Simulation summary

| Compound | Space group | Case | experiment | Method | Remark | Result |
|---|---|---|---|---|---|---|
| Nb6BC3 | C2, #5 | neutral Nb vacancy (V_Nb) (site 4 of 4), simulation box of 30 atoms | - | r2SCAN+D3(BJ) | - | density of states N(E) averaged over approximately E_F ± 0.4 eV 0.370 states/eV per atom |
| PdCs2I6 | I4/mmm, #139 | (1 0 0) facet, 18.5-Å-thick slab | - | PBEsol | - | VBM depth below vacuum 5.89 eV |
| SnF4 | I4/mmm | O substituting for F (1-fold site), under +0.8% of biaxial strain in the (001) plane, 25% O | - | rev-vdW-DF2 | doubtful: differences from other cells or methods may come from unequal k-meshes, smearings or other settings | largest on-site spin moment 0.755 μ_B |
| Nb3TaN4 | Pmm2, #25 | - | - | LDA | - | incompressibility 360 GPa |
| rutile GeO2 | - | (1 0 0) facet, 8.9-Å-thick slab | bulk GeO2 (rutile, P42/mnm): band gap = 4.68 eV | r²SCAN | - | calculated minimum direct band gap 3.018 eV |
| Rh2O3 | R-3c, #167 | neutral O vacancy (V_O), simulation box of 40 atoms | - | PBE | - | average displacement of first-nearest-neighbor atoms away from the defect site -0.081 Å; largest host-atom relaxation distance 0.112 Å |
| Ag2As2S3TeSe2 | Cm | - | - | r²SCAN | doubtful | electron effective mass m* 0.18 m_0 |
| TiBrCl | P4/nmm, #129 | neutral Ti vacancy (V_Ti), simulation box of 24 atoms | - | PBEsol | - | total spin moment per cell 12 μ_B; largest on-site spin moment 1.575 μ_B |
| B1 LaSe | - | (1 1 0) facet, 17.0-Å-thick slab | - | PBEsol | - | work function Φ 2.51 eV |
| Y2O3 | P-42_1c, #114 | - | Y2O3 (Ia-3): band gap = 5.7 eV | HSE06@PBE | - | calculated minimum direct band gap 5.032 eV |
| ScLuPCl | R3m, #160 | (11-20) facet, 3.8-Å-thick slab | - | PBEsol | - | density of states N(E) averaged over approximately E_F ± 0.2 eV 0.694 states/eV per atom |
| GeSiC2 | P6_3mc, #186 | - | - | HSE06@PBE | - | calculated maximum gap around the Fermi energy 3.271 eV; calculated energy gap between occupied and unoccupied states 3.271 eV |
| MoReS4 | - | sheet | - | PBE | - | density of states N(E) averaged over approximately E_F ± 0.4 eV 0.416 states/eV per atom |
| CdSnS3 | R-3 | (11-20) surface, 6.6 Å film | - | PBE | - | surface formation energy 0.17 J/m^2 |
| InN | - | (11-20) facet, 9.0-Å-thick slab | - | r²SCAN | - | surface formation energy 1.53 J/m^2 |
| perovskite ZrBaS3 | - | - | - | PBEsol | - | enthalpy of formation -1.90 eV atom⁻¹ |